## Nb(111) slab (Im-3m), film 6.7 angstroms in thickness
DFT (PBE) results
mean density of states in a window of roughly ±0.2 eV centred on E_F: 1.080 states/eV per atom

## NiCoRu(11-20) slab (P3m1), film 6.4 angstroms in thickness
vdW-DF-cx results
mean density of states in a window of roughly ±0.2 eV centred on E_F: 1.482 states/eV per atom
spin polarization ratio near the Fermi energy: -15.78 %
highest spin magnetic moment among all atomic sites: 1.708 Bohr magnetons

## Cu2GeSe4(101) slab (I-42m), film 14.3 angstroms in thickness
DFT (PBEsol) results
mean density of states in a window of roughly ±0.2 eV centred on E_F: 0.658 states/eV per atom

## NbTi2CN2(001) slab (Immm), film 13.7 angstroms in thickness
DFT (PBE) results
mean density of states in a window of roughly ±0.2 eV centred on E_F: 0.430 states/eV per atom

## ordered Ge0.75Sn0.25 (P3m1)
r²SCAN+SOC results
mean density of states in a window of roughly ±0.2 eV centred on E_F: 0.044 states/eV per atom

## LaIrSi-type PtBaAs(001) slab, film 6.8 angstroms in thickness
DFT (PBE) results
mean density of states in a window of roughly ±0.2 eV centred on E_F: 0.325 states/eV per atom

## ordered Zr0.5Ti0.5Te2 (P2/m)
DFT-LDA results
remark: doubtful
mean density of states in a window of roughly ±0.2 eV centred on E_F: 0.352 states/eV per atom

## MnTiSi2 (Pmn21)
DFT (PBEsol) results
mean density of states in a window of roughly ±0.2 eV centred on E_F: 0.549 states/eV per atom
spin polarization ratio near the Fermi energy: 46.22 %
highest spin magnetic moment among all atomic sites: 0.975 Bohr magnetons

## NiPdGe2 (Pmn21)
optB88-vdW results
mean density of states in a window of roughly ±0.2 eV centred on E_F: 0.332 states/eV per atom

## CuNiSe2S2(110) slab (P2/m), film 5.8 angstroms in thickness
DFT (PBEsol) results
mean density of states in a window of roughly ±0.2 eV centred on E_F: 0.599 states/eV per atom

## L11 CuNi(11-20) slab (R-3m), film 8.6 angstroms in thickness
RPBE results
mean density of states in a window of roughly ±0.2 eV centred on E_F: 1.077 states/eV per atom
highest spin magnetic moment among all atomic sites: 0.547 Bohr magnetons

## α-PdBi2(010) slab, film 6.5 angstroms in thickness
PW91 results
mean density of states in a window of roughly ±0.2 eV centred on E_F: 0.516 states/eV per atom

## Ta3TiC3 (R3m)
DFT-LDA results
mean density of states in a window of roughly ±0.2 eV centred on E_F: 0.491 states/eV per atom

## CoHfSi, (110)-oriented film, slab thickness of about 8 Å, surface indexed in the ordered cell
r²SCAN+rVV10 results
mean density of states in a window of roughly ±0.2 eV centred on E_F: 0.667 states/eV per atom
highest spin magnetic moment among all atomic sites: 0.002 Bohr magnetons

## LuNi2B2C (I4/mmm), (100) surface, 5.2 Å film
DFT (PBEsol) results
mean density of states in a window of roughly ±0.2 eV centred on E_F: 0.565 states/eV per atom

## NbTiHfN3 (Imm2)
DFT (PBE) results
mean density of states in a window of roughly ±0.2 eV centred on E_F: 0.349 states/eV per atom

## TiS2 (P-3m1), sheet, 3 layers
DFT (PBEsol) results
remark: doubtful
mean density of states in a window of roughly ±0.2 eV centred on E_F: 0.164 states/eV per atom

## B2 ScRu (Pm-3m), (110) surface, 9.0 Å film
LDA (VWN) results
mean density of states in a window of roughly ±0.2 eV centred on E_F: 0.979 states/eV per atom

## TiNiSi2 (Pmn21), (100) surface, 9.5 Å film
RPBE results
mean density of states in a window of roughly ±0.2 eV centred on E_F: 0.477 states/eV per atom

## FeNi3, (111)-oriented film, around 8 Å in thickness
DFT (PBE) results
mean density of states in a window of roughly ±0.2 eV centred on E_F: 0.827 states/eV per atom
highest spin magnetic moment among all atomic sites: 2.912 Bohr magnetons

## Mn3FeTe4 (P-3m1), (10-10) surface, 3.5 Å film
optB88-vdW results
mean density of states in a window of roughly ±0.2 eV centred on E_F: 0.767 states/eV per atom
spin polarization ratio near the Fermi energy: -16.34 %
highest spin magnetic moment among all atomic sites: 3.805 Bohr magnetons

## fluorite-type LaH2(110) slab, film 4.0 angstroms in thickness
DFT-LDA results
mean density of states in a window of roughly ±0.2 eV centred on E_F: 0.434 states/eV per atom

## ZnPtY2(110) slab (P4/mmm), film 7.5 angstroms in thickness
DFT (PBEsol) results
mean density of states in a window of roughly ±0.2 eV centred on E_F: 0.760 states/eV per atom

## NiPtGe2(010) slab (Pmc21), film 12.1 angstroms in thickness
DFT (PBEsol) results
mean density of states in a window of roughly ±0.2 eV centred on E_F: 0.512 states/eV per atom